{"compound": "copper (Cu)", "space_group": "Fm-3m", "system": "Au impurity on the (111) surface, non-reconstructed (557) slab, (100)-type close-packed steps, terraces 12.4 Å across, Au_ad in a terrace hcp site, line density 1/(7.6 Å) parallel to the step", "method": "GGA-PBEsol", "remark": "not checked against measurements; on a coarse k-mesh", "energy above its best site as an adatom on the terrace [eV]": 0.05}
{"compound": "initially clean amorphous HfO2 in which O is replaced by 2 Br, 0.8 per square nanometre", "system": "recoil ejection of HfBr from the surface, single trajectory, E_recoil = 20.77 eV, HfBr with its bridging ligands kicked collectively along the outward normal, 5 Hf–O + 1 Br–Hf bonds to the surface, Hf depth 1.65 Å below the top atom, cell area 1.19 nm², 0 K, leaving fragment = kicked atoms + ligands still attached − any lost", "method": "r2SCAN molecular dynamics", "remark": "a learned potential made the glass", "magnetic moment within the departing fragment's atomic spheres (at 119.21 fs) [μB]": 0.00, "magnetic moment within the departing fragment's atomic spheres (at 145.34 fs) [μB]": 0.00, "magnetic moment within the departing fragment's atomic spheres (at 172.34 fs) [μB]": 0.00, "magnetic moment within the departing fragment's atomic spheres (at 205.34 fs) [μB]": 0.00, "magnetic moment within the departing fragment's atomic spheres (at 249.28 fs) [μB]": 0.00, "magnetic moment within the departing fragment's atomic spheres (at 291.28 fs) [μB]": 0.00}
{"compound": "the reaction CH3CH2I* → CH3CHI* + H* on Mo(110) precovered with 1.7 PhEt per nm²", "system": "1.75 nm² cell, PhEt: ethylbenzene", "method": "rev-vdW-DF2", "remark": "not checked against measurements; an adsorbed state may be short-lived; the search may have missed a lower arrangement of the layer", "reaction energy (each species adsorbed separately) [eV]": 1.79}
{"compound": "inward diffusion of H at the Mo/Si-terminated tetragonal MoSi2(110) surface", "system": "1.9 H atoms/nm², from its most stable site up to 2.15 Å deep to that 2.15 to 4.3 Å deep, no tunneling", "method": "rev-vdW-DF2 + harmonic transition-state theory", "remark": "not checked against measurements", "log10 of the rate constant in s⁻¹ (200 °C)": 6.7, "log10 of the rate constant in s⁻¹ (300 °C)": 7.8, "log10 of the rate constant in s⁻¹ (400 °C)": 8.6}
{"compound": "tungsten mononitride (WN)", "space_group": "Pm-3m", "system": "point defect Cd(i)", "method": "optB86b-vdW on r2SCAN geometries", "remark": "not checked against measurements; it pushes an atom of W off its site", "solution energy (against bulk Cd) [eV]": 4.47}
{"compound": "magnesium aluminum oxide spinel", "system": "point defect Pt(Al)", "method": "DD-RSH-CAM", "remark": "this charge state isn't settled", "distance from the Pt atom to its nearest neighbour, O (charge +3) [Å]": 1.89, "displacement of the Pt atom from the lattice site (charge +3) [Å]": 0.05, "distance from the Pt atom to its nearest neighbour, O (charge +2) [Å]": 1.92, "displacement of the Pt atom from the lattice site (charge +2) [Å]": 0.00, "distance from the Pt atom to its nearest neighbour, O (charge +1) [Å]": 1.98, "displacement of the Pt atom from the lattice site (charge +1) [Å]": 0.01}
{"compound": "the aqueous oxidation of the Cd-Te bond of Cd(OH)(H2O)2-TeH (a cluster model of CdTe) by H2O2", "system": "3 further explicit waters, etchant at 1 mol/L, multistep oxidation", "method": "ωB97M-V/SMD//B3LYP-D4", "remark": "this method missed its lab check; the change with temperature is unreliable; B3LYP-D4 and ωB97M-V disagree, so the saddle may be misplaced; probably too high, as this functional overestimates saddles with a long O-O bond; the metal has fewer neighbors than in many solids, so may react far more easily than its film; the metal may hold too few waters; ωB97M-V's barriers on metals are below measured ones", "Gibbs energy barrier at 80 °C (largest rise from the reactants or any minimum reached first, even off the path) [kJ/mol]": 104.9, "log10 of the Eyring rate per bond in s⁻¹ (80 °C, 1 mol/L of etchant)": -2.6}
{"compound": "amorphous indium gallium oxide with an atomic In:Ga ratio of 1:2", "system": "O atom (bonded to 1 In and 3 Ga; 3.82 Å from the defect) at interstitial H (charge +1; as a hydroxyl; nearest metals Ga at 2.4 Å, In at 2.6 Å, Ga at 3.1 Å, Ga at 3.2 Å and In at 3.2 Å)", "method": "HSE06 on r2SCAN geometries", "remark": "such values missed their lab check; a learned potential made the glass; includes a lasting rearrangement of the glass", "quadrupole coupling C_Q of ¹⁷O [MHz]": 2.23}
{"compound": "substrate-free SnO2 film (tetragonal rutile, P42/mnm) with (110) orientation and 6 layers of cations", "system": "2-by-1 cell, both faces clean", "method": "r2SCAN+rVV10", "remark": "not checked against measurements; the k-mesh can miss a band edge", "electron affinity (from the bulk band edge, mean of both faces) [eV]": 6.50}
{"compound": "amorphous indium gallium oxide with an atomic In:Ga ratio of 1:1", "system": "O atom (bonded to 3 Ga; 3.09 Å from the defect) at an O vacancy holding one H (charge +1; as H on metal; the missing O was bonded to 3 Ga; nearest metals Ga at 1.7 Å, Ga at 2.0 Å, Ga at 2.3 Å, Ga at 3.3 Å and In at 3.5 Å)", "method": "LAK on r2SCAN geometries", "remark": "such values missed their lab check; a learned potential made the glass", "quadrupole coupling C_Q of ¹⁷O [MHz]": 4.73}
{"compound": "Si3N4 on the polar faces of Al0.25Ga0.75N", "system": "N vacancy (charge -1; 5.3 Å into the amorphous Si3N4 from the interface at the N face (000-1) of Al0.25Ga0.75N; nearest its centre are Si at 1.3 Å, Si at 1.8 Å and Si at 1.9 Å) in a stack", "method": "PBEsol on HSE06 geometries", "remark": "atoms' shifts narrowly missed their lab check; one small model of the interface", "initial-state N 1s binding-energy shift caused by the defect (one atom 2.7 Å from the defect's centre, the higher in value of 2 sorts there) [eV]": -0.21, "initial-state N 1s binding-energy shift caused by the defect (one atom 2.8 Å from the defect's centre, the lower in value of 2 sorts there) [eV]": -0.63, "initial-state N 1s binding-energy shift caused by the defect (one atom 2.8 Å from the defect's centre, the higher in value of 2 sorts there) [eV]": -0.19, "initial-state Si 2p binding-energy shift caused by the defect (one atom 2.9 Å from the defect's centre, the lower in value of 2 sorts there) [eV]": -0.70, "initial-state Si 2p binding-energy shift caused by the defect (one atom 2.9 Å from the defect's centre, the higher in value of 2 sorts there) [eV]": -0.51, "initial-state N 1s binding-energy shift caused by the defect (one atom 2.9 Å from the defect's centre) [eV]": -0.94}
{"compound": "defect complex of an oxygen vacancy and an added fluorine atom near the a-Al2O3/a-SiO2 heterointerface", "system": "depth in a-Al2O3 = 2.1 Å, relative to interface 1", "method": "HISS", "remark": "one site in one model; includes a wider rearrangement of the stack; not checked against measurements", "binding energy (positive if bound) relative to a free F atom (Fermi level at the CBM of amorphous Al2O3) [eV]": 7.16}
{"compound": "reaction (Cp)* → cyclo[CCHCHCHCH]* + H* on Al-terminated D023-ZrAl3(110)", "method": "r2SCAN+rVV10//rev-vdW-DF2", "remark": "not checked against measurements", "reaction energy (each species adsorbed separately) [eV]": 0.30}
{"compound": "a-In–Ga–Zn–O with cation ratio In:Ga:Zn = 1:3:6", "system": "O atom (neighbours Ga at 1.80 Å (which has 4 O), Zn at 1.94 Å (4 O), Zn at 1.99 Å (4 O)), quenched, defect-free, sample ID 7, 1 eV broadening applied, energy calibrant: measured ZnO peak", "method": "r2SCAN with half a core hole", "remark": "such values missed their lab check; a learned potential made the glass", "onset of the O K-edge absorption (where the cross-section reaches 0.25 Mb) [eV]": 532.02, "centroid of the O K-edge absorption (over 528 to 548 eV) [eV]": 539.06, "peak energy of the O K-edge absorption (1st of 2 peaks) [eV]": 537.6, "peak energy of the O K-edge absorption (2nd of 2 peaks) [eV]": 544.3}
{"compound": "A-lanthanum(III) oxide", "system": "point defect Fe(La)", "method": "HSE", "remark": "a further charge may be stable; this method missed its lab check", "highest stable charge [e]": 3}
{"compound": "monoclinic zirconium oxide", "space_group": "P21/c", "system": "F(O)-F(O), charge +1, spin 1/2, on the O site with 3 Zr at a mean 2.09 Å and the O site with 3 Zr at a mean 2.09 Å, about C1 symmetry, nucleus: Zr with 5 O at 2.11 to 2.20 Å and 2 F at 2.21 Å, with the most spin", "method": "r2SCAN on HSE06 geometries", "remark": "hardly checked against measurements for such a metal; the orbital term is left out, and may be large; the isotropic part lacks core polarization; in a test radical the isotropic part was over 25% off the all-electron value", "axial ⁹¹Zr hyperfine coupling b (A∥ = a + 2b) [MHz]": -11.5}
{"compound": "Ir in place of one Co atom in the top plane of the ferromagnetic Co(0001) surface", "method": "RPBE on rescaled rev-vdW-DF2 geometries", "remark": "the same calculation in rev-vdW-DF2 missed its lab check on pure metals", "substitution energy (Ir taken from solid Ir, Co returned to ferromagnetic solid Co) [eV]": -0.11, "segregation energy (from the like site 4.0 Å deep, negative if this site is favored) [eV]": -0.19}
{"compound": "wurtzite gallium(III) nitride", "space_group": "P63mc", "system": "point defect Cr(Ga), charge -1, spin 2, about C3v symmetry, nucleus: Ga with 4 N at 1.89 to 1.96 Å, 3.2 Å from the atom with the most spin, mean of 6 alike", "method": "r2SCAN on HSE06 geometries", "quadrupole coupling eQVzz/h of ⁶⁹Ga [MHz]": -13.5, "net spin on the atom (in its Voronoi cell) [electrons]": 0.018}
{"compound": "beta-Ga2O3", "space_group": "C2/m", "system": "Ag on Ga's site, charge +1, spin 1/2, on the Ga site with 6 O at a mean 2.00 Å, about C1 symmetry, nucleus: O with 3 Ga at 1.92 to 2.13 Å and 1 Ag at 2.04 Å, 2.7 Å from the atom with the most spin", "method": "PBEsol on HSE06 geometries", "isotropic ¹⁷O hyperfine coupling a [MHz]": -13.4, "axial ¹⁷O hyperfine coupling b (A∥ = a + 2b) [MHz]": -7.19, "quadrupole coupling eQVzz/h of ¹⁷O [MHz]": -4.85, "net spin on the atom (in its Voronoi cell) [electrons]": 0.041}
{"compound": "h-BN", "space_group": "P63/mmc", "system": "Be on B's site next to Si on B's site, at the measured lattice, charge +1, spin 1/2, about C1 symmetry, nucleus: B with 3 N at 1.42 to 1.46 Å, 1.46 Å from the atom with the most spin", "method": "r2SCAN on HSE06 geometries", "quadrupole coupling eQVzz/h of ¹¹B [MHz]": 3.76, "net spin on the atom (in its Voronoi cell) [electrons]": -0.013}
{"compound": "otherwise H-covered diamond(001)-2×1", "system": "reaction H(g) + SiH3* → SiH2* + H2(g) (abstraction by a radical) at a surface C atom, H on an adjacent C, 1.01 nm² surface cell", "method": "r2SCAN+rVV10", "remark": "not checked against measurements", "adsorption energy before reaction (negative if bound) [eV]": -0.06, "reaction energy (from the separated reactants to the separated products) [eV]": -0.71, "reaction energy (from the separated reactants to the adsorbed products, before desorption) [eV]": -0.75, "desorption energy of the gaseous product [eV]": 0.04}
{"compound": "Si vacancy near the interface between SiO2 and relaxed Si0.75Ge0.25(001)", "system": "1.2 Å into the Si0.75Ge0.25 from interface 1, at a site bonded to 1 Ge + 1 O + 2 Si", "method": "r²SCAN", "remark": "one site in one model; one charge is only metastable; includes a wider rearrangement of the stack; its rebonding leaves an atom further out short of a bond; not converged with the cell's size; the same calculation in HSE06 missed its lab check", "transition level above valence band of Si0.75Ge0.25 (-1/-2) [eV]": 0.76}
{"compound": "O diffusion along the Σ5 (310)[001] symmetric tilt grain boundary in fcc Au", "method": "GGA-PBEsol", "remark": "the same calculation in r2SCAN missed its lab check", "energy of the substitutional O above the most stable state of O there [eV]": 0.07, "energy of the interstitial O above the most stable state of O there [eV]": 0.00}
{"compound": "amorphous indium zinc oxide with an atomic In:Zn ratio of 1:3", "system": "O atom (bonded to 2 In and 1 Zn; 2.91 Å from the defect) at an O vacancy with one H 3.2 Å away (charge -1; as H on metal; the missing O was bonded to 4 Zn; the metals nearest to the vacant site are Zn at 1.5 Å, Zn at 1.6 Å, Zn at 2.0 Å, Zn at 2.7 Å and Zn at 3.2 Å)", "method": "r²SCAN", "remark": "not checked against measurements; a learned potential made the glass; it may ionize in a larger cell; metals trap two of the electrons, and in HSE06 such forms are almost never as stable as charge +1; without the cell's charged background, about 0.2 eV higher per unit of positive charge; with the core hole its sign may differ", "initial-state O 1s binding-energy shift (relative to its element's mean in the defect-free film) [eV]": -0.12, "initial-state O 1s binding-energy shift (relative to the same atom without the defect) [eV]": 0.10}
{"compound": "decomposition of SiHCl3* to SiCl3* + H* over Ni/Si-terminated NiSi(111) in the presence of coadsorbed CH2CHCH2 (1.7 nm⁻²)", "system": "simulation cell of 1.16 nm² in the surface plane", "method": "harmonic transition-state theory on rev-vdW-DF2", "remark": "this method missed its lab check on clean surfaces' barriers; may be too fast, as any rise to the separated fragments isn't counted", "log10 of the forward rate constant in s⁻¹ (200 °C)": 10.3, "log10 of the forward rate constant in s⁻¹ (300 °C)": 10.6, "log10 of the forward rate constant in s⁻¹ (400 °C)": 10.8}
{"compound": "step CH3CH2OH* + O* → CH3CH2O* + OH* on Ru(0001) with a preadsorbed O coverage of 9.8 nm⁻²", "system": "simulation cell of 1.02 nm² in the surface plane", "method": "harmonic transition-state theory on optB88-vdW//rev-vdW-DF2", "remark": "the same calculation in rev-vdW-DF2 missed its lab check on clean surfaces' barriers", "log10 of the backward rate constant in s⁻¹ (300 °C, per site at unit coverages)": 12.3}
{"compound": "a-In–Ga–Zn–O with cation ratio In:Ga:Zn = 1:3:2", "system": "Ga atom (bonded to 5 O; to 4 O without the defect; 2.87 Å from the defect) at interstitial H (charge -1; as a hydroxyl; nearest metals Ga at 2.5 Å, Zn at 2.5 Å, Zn at 2.6 Å, Ga at 2.7 Å and In at 2.9 Å)", "method": "HSE06 on r2SCAN geometries", "remark": "such values missed their lab check; a learned potential made the glass; metals trap two of the electrons, and in HSE06 such forms are almost never as stable as charge +1; includes a lasting rearrangement of the glass", "quadrupole coupling C_Q of ⁷¹Ga [MHz]": 11.5}
{"compound": "first-order saddle point on the gas-phase protolysis pathway from In(CH3)(NH2)2 + NH3 to In(NH2)3 + CH4", "system": "singlet-state reaction", "method": "ωB97X-D3(BJ)", "In-C distance (breaking bond) [Å]": 2.47, "In-C Mayer bond order (breaking bond)": 0.50, "H-N distance (breaking bond) [Å]": 1.32, "H-N Mayer bond order (breaking bond)": 0.42, "In-N distance (forming bond) [Å]": 2.17, "In-N Mayer bond order (forming bond)": 0.58}
{"compound": "a-In2O3", "system": "O atom (neighbours In at 2.16 Å (which has 5 O), In at 2.17 Å (5 O), In at 2.21 Å (5 O), In at 2.22 Å (6 O)), defect-free, melt-quenched sample 6", "method": "r²SCAN", "remark": "not checked against measurements; a learned potential made the glass", "initial-state O 1s binding-energy shift (relative to its element's mean in the defect-free film) [eV]": 0.74}
{"compound": "a-In–Ga–Zn–O with cation ratio In:Ga:Zn = 1:4:1", "system": "In atom (with a share of the trapped electrons; neighbours O at 2.10, 2.14, 2.21 and 2.57 Å; nearest metal Ga at 2.67 Å; 1.56 Å from the defect) at an O vacancy with one H 2.0 Å away (charge -1; as H on metal; the missing O was bonded to 1 In and 2 Ga; the metals nearest to the vacant site are Ga at 1.5 Å, In at 1.6 Å, Ga at 2.3 Å, Ga at 3.3 Å and Zn at 3.6 Å)", "method": "LAK ΔSCF on r2SCAN geometries", "remark": "not checked against measurements; a learned potential made the glass; metals trap two of the electrons, and in HSE06 such forms are almost never as stable as charge +1; without the cell's charged background, about 0.2 eV higher per unit of positive charge", "core-level In 3d binding-energy shift (relative to its element's mean in the defect-free film) [eV]": -0.32}
{"compound": "gaseous SbMe2(NEtMe)", "system": "name: (ethylmethylamido)dimethylantimony", "method": "PBE0-D3(BJ)//ωB97X-D3(BJ)", "remark": "not checked against measurements", "vertical ionization energy [eV]": 7.56, "adiabatic ionization energy [eV]": 6.97}
{"compound": "diamond cubic elemental silicon", "space_group": "Fd-3m", "system": "F(i)-C(i), net magnetization 1 μB (q = 0), 0 μB (q = -1)", "method": "HISS + one-dimensional multiphonon theory with HSE06 coupling", "remark": "from an extrapolated curve; other routes probably dominate; such values missed their lab check badly, and real capture can be far faster", "direct multiphonon capture cross-section at 300 K (hole capture at charge -1) [cm²]": 4e-24}